| compound | symmetry | case | functional | remark | result | experiment |
|---|---|---|---|---|---|---|
| HgZnPb₂Te₄ | P2/m | - | HSE06 hybrid DFT | - | density of electronic states g(E) within roughly 0.2 eV on either side of the Fermi level 0.130 states/eV per atom | - |
| ZrNb₂SeTe₅ | P3m1 | -2.4% isotropic strain within the (0001) plane | rev-vdW-DF2 | - | density of electronic states g(E) within roughly 0.2 eV on either side of the Fermi level 0.690 states/eV per atom; E(ε) − E(0) 11.00 meV atom⁻¹; average in-plane stress (σxx + σyy)/2 (tensile > 0) -2.626 GPa | - |
| Al₃Ni₂Ru | P3̄m1 | -0.75% isotropic strain within the (112̄0) plane | HSEsol | - | density of electronic states g(E) within roughly 0.2 eV on either side of the Fermi level 0.338 states/eV per atom; E(ε) − E(0) 1.565 meV atom⁻¹; average in-plane stress (σxx + σyy)/2 (tensile > 0) -2.761 GPa | - |
| FeTe | P6₃/mmc | - | LDA+SOC | - | density of electronic states g(E) within roughly 0.2 eV on either side of the Fermi level 1.192 states/eV per atom; largest atomic spin magnetic moment 2.076 μB; largest orbital moment magnitude on any atom 0.090 μB | FeTe (P4/nmm): ordered moment 2 μB (for Fe, approximate value, slight excess Fe, neutron diffraction) |
| V3B4 | Immm | +1.5% uniaxial strain along [001] | EV93 | - | density of electronic states g(E) within roughly 0.2 eV on either side of the Fermi level 0.413 states/eV per atom | - |
| In₄Pd₅Ni | C2/m | in the NiAu₅In₄ lattice | r2SCAN+rVV10 | doubtful | density of electronic states g(E) within roughly 0.2 eV on either side of the Fermi level 0.425 states/eV per atom | - |
| LaZr | Pm-3m | on the lattice of LaIn | DFT (PBEsol) | - | density of electronic states g(E) within roughly 0.2 eV on either side of the Fermi level 1.629 states/eV per atom; average band velocity magnitude at EF 2.821 10⁵ m/s | - |
| PdInF6 | C2/m | - | r2SCAN+rVV10 | doubtful: the average over energy may be far from the value at the Fermi level itself, and can even change the other way | density of electronic states g(E) within roughly 0.2 eV on either side of the Fermi level 0.625 states/eV per atom | - |
| CuCo5 | Cmmm | +2.25% biaxial strain in the (100) plane | PBEsol+SOC | - | density of electronic states g(E) within roughly 0.2 eV on either side of the Fermi level 1.091 states/eV per atom; largest atomic spin magnetic moment 1.724 μB; largest orbital moment magnitude on any atom 0.089 μB | - |
| NiCo₂Ru | Cm | +4.5% isotropic strain within the (010) plane | DFT (PBEsol) | - | density of electronic states g(E) within roughly 0.2 eV on either side of the Fermi level 1.440 states/eV per atom; average band velocity magnitude at EF 2.475 10⁵ m/s; spin polarization near EF -25.23 %; largest atomic spin magnetic moment 1.626 μB; average in-plane stress (σxx + σyy)/2 (tensile > 0) 16.77 GPa | - |
| Mn₂Hg₂SeTe₃ | P3m1 | - | r2SCAN meta-GGA | - | density of electronic states g(E) within roughly 0.2 eV on either side of the Fermi level 0.040 states/eV per atom; spin polarization near EF 59.99 %; largest atomic spin magnetic moment 4.449 μB | - |
| PbGe8C | R3m | - | DFT-LDA | doubtful: the k-mesh, or the interpolation on it, may be too coarse | density of electronic states g(E) within roughly 0.2 eV on either side of the Fermi level 0.110 states/eV per atom | - |